First-principles data

TS1 (Ga(OH)F(H2O)-OGa(OH)2(H2O) + HCl, Ga–O cleavage, Ga2O3 cluster model, aq.), 3 further explicit waters, etchant at 1 mol/L, its parts already together, a path on which the metal first binds the new group; at this point: Ga-Cl forms / ωB97M-V/SMD//B3LYP-D4 / Wiberg index for the partially formed Ga-Cl bond 0.26
gaseous Co(CO)(NO)(PF3), name: carbonyl(nitrosyl)(trifluorophosphine)cobalt / binary-encounter-Bethe (BEB) theory on G0W0 levels//ωB97X-D3(BJ) (remark: not checked against measurements; spin-contaminated) / total cross section for ionization by electron impact at 70 eV 15.3 Å² / total cross section for ionization by electron impact at 100 eV 16.1 Å² / total cross section for ionization by electron impact at 200 eV 14.6 Å² / total cross section for ionization by electron impact at 500 eV 9.67 Å² / total cross section for ionization by electron impact at 1000 eV 6.18 Å²
interstitial H in non-crystalline Sn-Zn oxide of metal ratio Sn:Zn = 1:2, site-averaged / DD-PBE0 + transition-state theory with r2SCAN prefactors (remark: a learned potential made the glass; not checked against measurements; in r2SCAN it would probably ionise first at some sites) / log₁₀ Γ (Γ in s⁻¹), minimum-barrier H hop between metal sites, charge -1, T = 100 °C 0.1 / log₁₀ Γ (Γ in s⁻¹), minimum-barrier H hop between metal sites, charge -1, T = 250 °C 3.8 / log₁₀ Γ (Γ in s⁻¹), minimum-barrier H hop between metal sites, charge -1, T = 400 °C 5.9
Mo/o-ZrO2/Mo stack in short circuit ((001)-oriented Pca2_1 film, (110)-oriented metal), 8 cation planes thick, bcc Mo strained to fit the film, abrupt single-domain model, polarization counted from cubic fluorite, with 1/2 F added for each outermost cation at its top interface, polarized toward the top interface / TASK on r2SCAN+rVV10 geometries (remark: not checked against measurements) / internal electric field along the film normal (positive along the polarization) 0.7 MV/cm
Ni2Si (Pnma), interstitial O next to a vacancy of Si / RPBE + defect scattering theory (remark: not checked against measurements) / average residual resistivity per at.% over crystal directions, dilute limit 35.5 μΩ cm per at.%
bare Cu2O(111) slab, etch step Br2(g) → 2 Br (each on 1 Cu), with the surface's Cu-Cu formed, and Cu-Cu and Cu-Cu parted (Br2 breaking its Br-Br bond), 1.24 nm² slab model / r2SCAN+rVV10 (remark: not checked against measurements; no saddle was found; the surface is metastable, as it has a lower form) / reaction barrier relative to the initial structure of the pathway 0.00 eV
δ-ZnCl2 cut to expose its (100) plane, reaction Zn(SMe2)* + 2 Cl* → Zn vacancy + ZnCl2(SMe2)(g) at a top Zn atom (originally bonded to 4 Cl), A = 1.82 nm² per surface cell / r2SCAN+rVV10 (remark: not checked against measurements) / energy to desorb the etch product 2.44 eV
bare Si(100) p(2×2) surface with tilted dimers, Ta atom (bonded to 4 N, and to Si of the surface) of intact adsorbed Ta(NtBu)(NEt2)3, at a coverage of 0.42/nm² / r2SCAN+rVV10 (remark: at best metastable, as a reacted form is lower) / shortest Ta–N bond 1.76 Å / longest Ta-N bond distance 2.35 Å / distance from adsorbate Ta to the bonded surface Si atom 2.92 Å / height h above the top non-H atom of the adsorbate-free slab 2.1 Å